Computed values

Formula; Symmetry; Case; Functional; Remark; Result
Sc3AuO6; P-1; -; r2SCAN+D3(BJ); -; calculated band gap 2.25 eV
V2Se3SN6Cl4; P1; -; PET-OMat-S+D3(BJ) (machine-learned potential); -; "shear modulus (Hill average) 10.26 GPa; Young's modulus (Hill average) 25.63 GPa; highest zone-centre vibration of the computed cell 986.2 cm⁻¹; energy of mixing from VS2N3Cl2 and VSe2N3Cl2 in the P-1 structure -4.053 meV/atom; Poisson's ratio (Hill average) 0.249"
zirconium monotelluride; P4/nmm; -; r2SCAN+D3(BJ); -; energy of formation -1.03 eV/atom
Zn4SSe2Te; R3m; -; hybrid DFT (HSE06); -; volume 23.7 Å³/atom
NbW3Mo; Fmm2; (010) surface, 9.0 Å film; r2SCAN+SOC; doubtful: it includes the strain energy of another functional's geometry; surface energy 3.22 J/m2
LaRhSb2(1 0 1) slab; P4/nmm; d_slab = 12.0 Å; DFT (PBEsol); -; calculated band gap 0.00 eV
cubic perovskite potassium tantalum oxide; -; germanium-on-tantalum substitution, substituted fraction x = 1/7; hybrid DFT (HSE06); doubtful: it includes the strain energy of another functional's geometry; substitution energy 8.09 eV
LaRhAsF; P4/nmm; (101) surface, 10.9 Å film; AM05; -; density of states within about 0.2 eV of the Fermi level 0.378 states/eV per atom
La2Co2Ge2N(0 1 0) slab; C2/m; d_slab = 9.8 Å; DFT (LDA); -; density of states within about 0.2 eV of the Fermi level 0.875 states/eV per atom
Sc2GaAl2N5; Imm2; neutral vacancy on the gallium sublattice, 50-atom supercell, referenced to the pure elements; r2SCAN+D3(BJ)-ATM; -; defect formation energy 7.39 eV
TmPt3; Pm-3m; (111) surface, 4.7 Å film; SevenNet-l3i5 (machine-learned potential); -; surface energy 1.39 J/m2
HfAu2Zn(1 1 0) slab; Fm-3m; d_slab = 4.6 Å; DFT (PBEsol); -; surface energy 1.32 J/m2
Rb2LiAlF6; P-3m1; silicon-on-aluminum substitution, substituted fraction x = 1/6; DFT (r2SCAN); doubtful; substitution energy 5.84 eV
Ti3Nb2; I4/mmm; (001) surface, 21.8 Å film; hybrid DFT (HSE06); -; calculated band gap 0.00 eV
Hf6GaSb2; P-62m; -; DFT (r2SCAN); -; bulk modulus 128 GPa
B5N3P2; R3m; neutral vacancy on the nitrogen sublattice (site 3 of 3), supercell of 40 atoms; DFT (PBEsol); -; calculated gap between filled and empty levels 0.000 eV
Pt3Pd3Zn; P6_3/m; neutral platinum antisite on the zinc site, 28-atom supercell, referenced to the pure elements; hybrid DFT (HSE06); doubtful: it includes the strain energy of another functional's geometry; defect formation energy 1.56 eV
Au3Ag; I4/mmm; -; DFT (r2SCAN); -; "lattice constant a 4.108 Å; lattice constant c 8.283 Å"
Ti3Ni2Al; P4/mmm; -; r2SCAN+rVV10; -; volume 14.2 Å³/atom
Ta2WAl; P4/mmm; -; DFT (PBEsol); -; density of states within about 0.4 eV of the Fermi level 0.591 states/eV per atom
alpha′-Ag3In; Pm-3m; aluminum-on-indium substitution, substituted fraction x = 1/8; DFT (LDA); doubtful; density of states within about 0.4 eV of the Fermi level 0.322 states/eV per atom
CdAs4; P2_1/c; germanium-on-arsenic substitution (4-fold site), substituted fraction x = 1/24; DFT (r2SCAN); -; density of states within about 0.4 eV of the Fermi level 0.142 states/eV per atom
MgSc2Zn; P4mm; (110) surface, 11.1 Å film; AM05; doubtful: it includes the strain energy of another functional's geometry; surface energy 1.27 J/m2
Ti2W10Al3Cu; Fmm2; -; hybrid DFT (HSE06); -; volume 15.2 Å³/atom